{"formula": "zinc-blende Si0.5Ge0.5", "case": "Mn at an interstitial site, an ordered alloy, charge 0, spin 3/2, about C3v symmetry, nucleus: Si with 4 Ge at 2.40 Å, 9.91 Å from the atom with the most spin, mean of 3 alike", "xc": "HSE06", "remark": "the ground state is unsure; the isotropic part lacks core polarization", "isotropic ²⁹Si hyperfine coupling a [MHz]": 3.64, "axial ²⁹Si hyperfine coupling b (A∥ = a + 2b) [MHz]": 0.09}
{"formula": "the reaction I2* → 2 I* on W(110)", "xc": "harmonic transition-state theory on optB88-vdW//rev-vdW-DF2", "remark": "the same calculation in rev-vdW-DF2 missed its lab check on barriers; no saddle, as the path falls straight to the products; a reactant or product has no intact minimum", "log10 of the backward rate constant in s⁻¹ (300 °C, per site at unit coverages)": -10.4}
{"formula": "Ni(CH3N(CH3)CH2C(CH3)O)(dmap) adsorbed on Al/Ni-terminated NiAl(110) precovered with 4.9 Al(CH3) per nm²", "case": "1.64 nm² cell, dmap: 1-dimethylamino-2-propoxide", "xc": "RPBE//rev-vdW-DF2", "remark": "the same calculation in rev-vdW-DF2 missed its lab check on clean surfaces; close to its periodic image, so may depend on the cell's size", "formation energy (against Ni(s), CH4(g), H2O(g), NH3(g) and H2(g)) [eV]": 16.50, "change in adsorption energy from the clean surface (positive if weaker) [eV]": 3.89}
{"formula": "rutile (titania)", "case": "Tc substituting for Ti, charge +3, atom: Ti with 6 O at 1.83 to 2.14 Å, 3.6 Å from the defect", "xc": "PBEsol ΔSCF on r2SCAN geometries", "remark": "such values missed their lab check, which had only other elements", "core-level Ti 2p binding-energy shift (relative to the perfect crystal) [eV]": -0.12}
{"formula": "Te-site-doped CdTe (F-43m) with 4.5×10²⁰ Sb atoms per cm³ (3.12% of that sublattice)", "case": "neutral dopant repeated periodically, cell clamped at the dopant-free r2SCAN+rVV10 lattice, SO coupling ignored", "xc": "HSE06 on r2SCAN geometries", "remark": "not checked against measurements", "shift of the valence band edge on doping (aligned at the host's cores) [eV]": 0.167, "spectral weight kept by the valence band edge [%]": 82, "share of the valence band edge on Sb [%]": 15, "shift of the conduction band edge on doping (aligned at the host's cores) [eV]": 0.055, "spectral weight kept by the conduction band edge [%]": 99, "share of the conduction band edge on Sb [%]": 1.6}
{"formula": "In on Hf's site near the interface of amorphous HfO2 on amorphous InGaZn4O7", "case": "2.6 Å into the amorphous HfO2 from interface 1, at a site bonded to 7 O", "xc": "HISS", "remark": "one site in one model; includes a wider rearrangement of the stack; involves a charge at which the stack's own anions bond to each other; the same calculation in HSE06 missed its lab check", "transition level above valence band of amorphous InGaZn4O7 (+1/-1) [eV]": 1.98}
{"formula": "4H-silicon carbide", "case": "B-P pair (B_C–P_Si), 4H polytype, charge +1, spin 1/2, on the quasi-cubic site of C and the quasi-cubic site of Si, about C1 symmetry, nucleus: Si with 4 C at 1.88 to 1.91 Å, 4.78 Å from the atom with the most spin, mean of 2 alike", "xc": "PBEsol on HSE06 geometries", "remark": "rough, as it's sensitive to the k-mesh; the isotropic part lacks core polarization", "isotropic ²⁹Si hyperfine coupling a [MHz]": 4.89, "axial ²⁹Si hyperfine coupling b (A∥ = a + 2b) [MHz]": -2.65}
{"formula": "borophosphosilicate glass with three B and two P to 14 Si (modelled as Si28B6P4O75)", "case": "reaction P-O + HCl → P-Cl + H-O of one molecule with one P-O bond, at one 1.56 Å bond picked for a low transition state, with the attacked P bonded to 4 O, and the leaving O to 1 P and 1 Si at an angle of 134° to the bond", "xc": "transition-state theory on r2SCAN+rVV10", "remark": "not checked against measurements; the glass is a bond-switching model; other bonds change too; the highest of 2 saddles; no tunnelling or back reaction", "log10 of the prefactor in s⁻¹ (including the zero-point term, 25 °C)": 13.2, "log10 of the prefactor in s⁻¹ (including the zero-point term, 400 °C)": 13.1, "log10 of the prefactor in s⁻¹ (including the zero-point term, 900 °C)": 13.0}
{"formula": "surface-fluorinated monoclinic HfO2(-111) (F areal density 18.3 nm⁻²)", "case": "one impact of a neutral 25 eV Ne atom, normal incidence, b(F) = 1.14 Å and b(Hf) = 1.30 Å, with F 1.0 Å above and Hf 0.5 Å below the top, Ts = 0 K, taken at maximum projectile force", "xc": "RPBE on r2SCAN geometries", "remark": "not checked against measurements; one trajectory, not a mean", "potential energy (relative to the slab at rest and the projectile far away) [eV]": 6.13}
{"formula": "diamond cubic Si", "sg": "Fd-3m", "case": "Ge on Si's site next to N on Si's site, net spin 0 μB at charge +1 and 1 μB at charge 0", "xc": "r2SCAN", "remark": "such energies were too low in their lab check", "vertical emission energy if radiative (electron capture at charge +1) [eV]": 0.36, "vertical photoionization energy (hole release from charge +1) [eV]": 0.41}
{"formula": "α-cristobalite SiO2(101) with a single-silanol density of 4.9 nm⁻²", "case": "reaction O-Zr(NEtMe)3* → O-ZrH(NEtMe)2* + MeN=CHMe (β-hydride elimination; following O-H* + Zr(NEtMe)4 → O-Zr(NEtMe)3* + HNEtMe; the grafted Zr is bonded to one O and one OH of the surface), simulation box cross-sectional area: 1.63 nm2", "xc": "HSE06-D3(BJ)//r2SCAN+rVV10", "remark": "not checked against measurements", "reaction energy (to the separated products) [eV]": 2.35, "reaction energy (to the separated products, at the best site found) [eV]": 2.11, "reaction energy (to the adsorbed products, before desorption) [eV]": 1.34, "desorption energy of the gaseous product [eV]": 1.01}
{"formula": "pristine (10-10) facet of AlN", "case": "reaction AsH3(g) → AsH2* + H* (dissociative adsorption; AsH2 goes to the Al atom and H to the N atom) at two top atoms that face each other across a trough (bare Al and bare N), simulation box cross-sectional area: 1.23 nm2", "xc": "r2SCAN+rVV10", "remark": "charges from the smooth valence density", "Bader charge of the reacting Al atom at the transition state [e]": 2.35, "Bader charge of the reacting N atom at the transition state [e]": -2.25, "Bader charge of the reacting As atom at the transition state [e]": 0.29, "Bader charge of the reacting H atom at the transition state [e]": 0.04}
{"formula": "interface-adjacent H interstitial in the HfO2/GaAs(110) heterostructure", "case": "6.2 Å into the GaAs from interface 2, the lower (110) face of GaAs against HfO2, bonded to 1 As + 1 Ga at charge +1, bonded to 1 Ga at charge -1", "xc": "HISS", "remark": "one site in one model; a metastable level in HSE06; the same calculation in HSE06 missed its lab check", "transition level above valence band of GaAs (0/-1) [eV]": 0.57}
{"formula": "an O dangling bond (backed by three Hf) with added H near the interface of amorphous HfO2 on monolayer WS2", "case": "1.9 Å into the amorphous HfO2 from interface 1", "xc": "HSE06+D3(BJ)", "remark": "one site in one model; a lower structure may be missing; not checked against measurements", "binding energy (positive if bound) relative to interstitial H 5.6 Å into the amorphous HfO2 (Fermi level at the VBM of monolayer WS2) [eV]": 0.14, "binding energy (positive if bound) relative to interstitial H 5.6 Å into the amorphous HfO2 (Fermi level at mid-gap of monolayer WS2) [eV]": 0.14, "binding energy (positive if bound) relative to interstitial H 5.6 Å into the amorphous HfO2 (Fermi level at the CBM of monolayer WS2) [eV]": 0.14}
{"formula": "gas-phase proton-transfer reaction SiH2Cl2 + CH3CH2OH → SiHCl2OCH2CH3 + H2", "xc": "r2SCAN-D4//ωB97X-D3(BJ)", "reaction enthalpy at 298 K [kJ/mol]": -115.6}
{"formula": "non-crystalline InGaZnO4 formed by cooling at 3 kelvin per picosecond", "case": "O atom (bonded to 1 In and 2 Ga; to 2 In and 2 Ga without the defect; 3.39 Å from the defect) at interstitial H (charge -1; as a hydroxyl; nearest metals Ga at 2.4 Å, Zn at 2.4 Å, In at 2.5 Å, In at 2.8 Å and Ga at 3.3 Å)", "xc": "LAK on r2SCAN geometries", "remark": "such values missed their lab check; a learned potential made the glass; it may ionize in a larger cell; metals trap two of the electrons, and in HSE06 such forms are almost never as stable as charge +1; includes a lasting rearrangement of the glass", "quadrupole coupling C_Q of ¹⁷O [MHz]": 4.89}
{"formula": "RuSi", "sg": "Pm-3m", "case": "dissolved Mo, rich limits set by the pure elements or spontaneous vacancies, ignoring other compounds", "xc": "optB86b-vdW on r2SCAN geometries", "remark": "the same calculation in r2SCAN missed its lab check; this route is in doubt", "equilibrium activation energy of diffusion by Si vacancies, from its most stable site (Ru-rich) [eV]": 4.54, "equilibrium activation energy of diffusion by Si vacancies, from its most stable site (Si-rich) [eV]": 6.35}
{"formula": "interstitial Cr atom in amorphous hydrogenated silicon nitride, a-SiN:H, containing 20 at.% H", "case": "q = 0, mean over supercells", "xc": "r2SCAN", "remark": "not checked against measurements; the glass is a bond-switching model; a lower path may be missing; the guest binds to a flaw of the glass in some cells", "barrier to migrate 10 Å from its lowest site [eV]": 2.66}
{"formula": "surface step Si3H8* → SiH3SiH2* + SiH3* on Si-terminated tetragonal MoSi2(112) with a preadsorbed Br coverage of 6.5 nm⁻²", "case": "slab area 1.24 × 10⁻¹⁴ cm² per cell", "xc": "harmonic transition-state theory on optB88-vdW//rev-vdW-DF2", "remark": "the same calculation in rev-vdW-DF2 missed its lab check on clean surfaces' barriers; the surface itself rearranges; the layer has a lower arrangement that the search missed; the barrier may be too high, as the path starts above the reactants' lowest state; the layer rearranges into a higher form than its reference, and a lower one may exist", "log10 of the forward rate constant in s⁻¹ (200 °C)": -9.7, "log10 of the forward rate constant in s⁻¹ (300 °C)": -6.1, "log10 of the forward rate constant in s⁻¹ (400 °C)": -3.6}
{"formula": "Si2H6(a) → SiH3SiH2(a) + H(a) on Si-terminated Mo3Si(110) predosed to a coverage of 17.7 F atoms/nm²", "case": "slab area 1.35 × 10⁻¹⁴ cm² per cell", "xc": "RPBE//rev-vdW-DF2", "remark": "not checked against measurements; the surface itself rearranges; it may split as it lands; the layer rearranges into a higher form than its reference, and a lower one may exist; an adsorbed state may be short-lived", "reaction energy (each species adsorbed separately) [eV]": 1.70}
{"formula": "nitrogen on the silicon site near the HfO2/silicon(001) interface", "case": "in the silicon layer, 8.2 Å away from interface 2 with HfO2, bottom (001) face", "xc": "TASK", "remark": "one site in one model; shallow levels aren't counted", "stable charge with the Fermi level at the VBM of Si [e]": 1, "stable charge with the Fermi level at the CBM of Si [e]": -1}
{"formula": "adsorbed SiH3SiH2 on Si-terminated NbSi2(10-12) carrying 9.1 pre-adsorbed Cl per nm²", "case": "slab area 1.53 × 10⁻¹⁴ cm² per cell", "xc": "r2SCAN+rVV10//rev-vdW-DF2", "remark": "the same calculation in rev-vdW-DF2 missed its lab check on clean surfaces; the surface itself rearranges; the layer rearranges into a higher form than its reference, and a lower one may exist; an adsorbed state may be short-lived; the layer has a lower arrangement that the search missed; the search may have missed a lower arrangement of the layer; may include a further rebuilding of the surface", "formation energy (against SiH4(g) and H2(g)) [eV]": 0.21}
{"formula": "In_P in the vicinity of the Al2O3/InP(001) (In-terminated) interface", "case": "1.1 Å into the InP from interface 2, the lower cation-terminated (001) face of InP against Al2O3, at a site bonded to 4 In", "xc": "HSE06", "remark": "one site in one model; a metastable level; includes a wider rearrangement of the stack; this method missed its lab check; includes rebonding", "vertical level above valence band of InP (charge 0 to +1) [eV]": 0.27, "relaxation energy after the vertical transition (charge 0 to +1) [eV]": 0.54, "mass-weighted displacement ΔQ between the charge states (+1/0) [amu^½ Å]": 22.8}
{"formula": "Ta at the Σ7 (321)[-111] symmetric tilt grain boundary in fcc Ir", "case": "1.21 solute atoms per nm²", "xc": "PBEsol", "remark": "the same calculation in r2SCAN missed its lab check", "segregation energy from its most stable site in bulk Ir (negative if bound) (most stable site) [eV]": -0.19}